First-principles data

crystal	space group	case	functional	remark	result
wurtzite AlN co-doped with Mg (25% of cation sites) and Ge (25% of cation sites)	-	stress-free, one quasi-random Al24Mg12Ge12N48 cell, lowest unconstrained path found for polarization reversal in 48 formula units	r²SCAN+rVV10	-	cell volume per cation at the saddle point 22.47 Å3; c/a ratio at the transition state 1.608; calculated energy gap (at the transition state) 2.30 eV
perovskite-phase CaTiO₃ with Na occupying 4 of the Ca sites and Ta occupying 4 of the Ti sites in 8 formula units	-	one quasi-random cell, stress-free, space group P1, pseudocubic axes a ≤ b ≤ c, single domain at 0 K and fixed strain	r²SCAN+rVV10 with PBEsol's Born charges and ε∞	this method missed its lab check; the perovskite cell's tilts and polarity may come from its cation order; the cell is polar, so this may be a frozen ferroelectric's response; its force constants are noisier than usual; r2SCAN+rVV10 overestimates undoped CaTiO3's permittivity	lowest principal static dielectric constant 77.3; intermediate principal value of the static permittivity tensor 109; largest principal static dielectric constant 132
Ga₂O₃ (amorphous)	-	Ga atom (with a share of the trapped electrons; neighbours O at 1.88, 1.90, 2.06 and 2.08 Å; nearest metal Ga at 2.41 Å; 3.46 Å from the defect) at interstitial H (charge -1; as a hydroxyl; nearest metals Ga at 2.4 Å, Ga at 2.6 Å, Ga at 2.6 Å, Ga at 2.7 Å and Ga at 2.8 Å)	r²SCAN ΔSCF	not checked against measurements; a learned potential made the glass; metals trap two of the electrons; includes a lasting rearrangement of the glass; without the cell's charged background, about 0.2 eV higher per unit of positive charge	Ga 2p XPS binding energy shift vs. the mean over Ga atoms in the defect-free film -0.69 eV
wurtzite ZnS with Cd on 50% of the cation sites	-	stress-free, one quasi-random Zn24Cd24S48 cell	LDA	not checked against measurements	piezoelectrically stiffened longitudinal sound velocity along the c axis 5.22 km s⁻¹
F-covered monoclinic HfO₂(1̄11), 18.3 F atoms/nm²	-	reaction Hf* + PMe3(g) → Hf(PMe3)* at a top Hf atom (originally bonded to 6 F; already out on the surface, 6.3 Å from its lattice site), in a rebuilt form of the surface, 1.31 nm² cell	RPBE//r²SCAN+rVV10	not checked against measurements; a state may be metastable; the surface has many rebuilt forms, and lower ones may exist; the surface is metastable, as it has a lower form	ΔE of ligand uptake -0.34 eV
rock-salt tantalum(IV) carbide	-	Vac_Ta-mediated Ni_Ta diffusion, path: the lowest for long-range travel	r²SCAN	a rival form or path lies close; not checked against measurements	migration volume (positive if pressure raises the barrier) 6.4 Å3; rate of change of the diffusion barrier with equibiaxial tensile strain in the (001) plane, lowest value over orientations -310 meV/%; strain derivative of the migration barrier for biaxial strain in the (001) plane (tensile positive), maximum over orientations -155 meV/%; min. dE_m/dε over orientations (uniaxial stress ∥ [100], tensile ε > 0) -150 meV/%; highest change in migration barrier per unit tensile strain over all orientations, uniaxial stress along [100] -19 meV/%
Si0.5Ge0.5(100)-(2×1), with one H on each dimer atom	-	etch step (*Ge)(*Si)GeH2 → the surface without it + GeH2(g) (GeH2 leaving; once the site has reacted with 1 H2), at the Ge that starts bonded to H at 1.53, H at 1.54, Si at 2.39 and Ge at 2.43 Å, whose 2.39 Å bond breaks, whose 2.43 Å bond breaks, 1.22 nm² cell	r²SCAN+rVV10	one random arrangement of the alloy	outward dipole difference per cell, μ_final − μ_initial, between the surfaces after and before the step, with any gaseous product desorbed -0.05 e Å
cubic cobalt metal (Co)	Fm3̄m	in tension along [110], other stresses relaxed	PBEsol	past the first instability in PBEsol	min. Co-Co distance at max. stress (neighbors defined at zero strain) 2.44 Å; max. Co-Co interatomic distance at max. stress (zero-strain neighbor list) 2.66 Å
extra Mo atom in densified amorphous SiO₂	-	charge 0, mean over cells	DD-PBE0 on r²SCAN geometries	not checked against measurements; the glass is a bond-switching model	migration barrier over 10 Å from the lowest-energy site 2.60 eV
a-InGaZnO (In:Ga:Zn = 1:3:6)	-	O atom (of a hydroxyl; neighbours Ga at 1.93 Å (which has 4 O), Zn at 2.09 Å (4 O); H at 0.971 Å; 0.97 Å from the defect) at interstitial H (charge +1; as a hydroxyl; nearest metals Ga at 2.5 Å, Zn at 2.6 Å, In at 3.0 Å, Zn at 3.0 Å and Zn at 3.1 Å)	LAK with a full core hole on r²SCAN geometries	such values missed their lab check; a learned potential made the glass	O K-edge XAS onset shift vs. the same atom in the defect-free structure 1.65 eV; O K-edge absorption centroid shift relative to the same atom without the defect 0.85 eV
the reaction Al(CH3CH(CH2)CH3)(CH2CHCH2)* → Al(CH2CHCH2)* + CH3CH(CH2)CH3* on Al-terminated NiAl(100)	-	-	r²SCAN+rVV10//rev-vdW-DF2	the same calculation in rev-vdW-DF2 missed its lab check	activation barrier relative to the adsorbed reactant 1.04 eV
amorphous phase of MgSiO₃	-	one Ne atom, at one cell's lowest site, centred 2.33 Å from the nearest atom of the undisturbed glass, closest contact Ne to O 2.54 Å, at rest	r²SCAN+rVV10	a learned potential made the glass	highest harmonic vibrational wavenumber of the guest in the rigid glass 220 cm⁻¹; 2nd highest guest harmonic frequency in the frozen-host approximation 100 cm⁻¹; 3rd highest harmonic frequency of the guest (host atoms fixed) 80 cm⁻¹
cubic OsAl	Pm3̄m	anti-site disordering, long-range order parameter 0.00, where 1 is ordered and 0 random, begun with parallel moments	PBEsol	the lattice partly rebuilt itself on relaxing; a cell changed shape, which a film might not allow; relaxed without spin	average magnitude of the atomic magnetic moments 0.00 μB; max. abs. site magnetic moment 0.00 μB
non-crystalline In-Zn oxide of metal composition In:Zn = 2:1	-	O atom (of a hydroxyl; neighbours In at 2.19 Å (which has 6 O), In at 2.23 Å (5 O), In at 2.23 Å (5 O); H at 0.986 Å; 0.99 Å from the defect) at interstitial H (charge +1; as a hydroxyl; nearest metals Zn at 2.3 Å, In at 2.6 Å, In at 2.7 Å, In at 2.7 Å and In at 2.8 Å), 1 eV broadening, energy scale calibrated to ZnO's measured peak	r²SCAN with a full core hole	not checked against measurements; a learned potential made the glass; the structure isn't a minimum in HSE06	X-ray absorption cross-section σ at O K-edge peak 1 of 4 0.78 Mb; O K-edge absorption cross section at the 2nd of 4 peaks 1.11 Mb; O K-edge NEXAFS cross section at the 3rd of 4 maxima 1.15 Mb; O K-edge XAS peak cross-section (peak 4 of 4) 0.42 Mb
reaction Al(C2H5)2(acac)* → Al(C2H5)(acac)* + C2H5* on Al/Cu-terminated θ-CuAl2(101)	-	acac: acetylacetonate	r²SCAN+rVV10//rev-vdW-DF2	this method puts whole depositions too far uphill	reaction energy for separately adsorbed reactants and products -0.67 eV
polar orthorhombic (Pca21) Hf0.25Zr0.75O2 with Ga on 12.5% of the cation sites and compensating vacancies on 3.12% of the O sites	-	stress-free, one quasi-random Zr21Hf7Ga4O62 cell, single domain, axis 1 the long one and 3 along the polarization as counted from fluorite	LDA	not checked against measurements; the polar phase is strongly distorted	elastic tensor component C44 59 GPa; elastic tensor component C55 53 GPa; elastic tensor component C66 65 GPa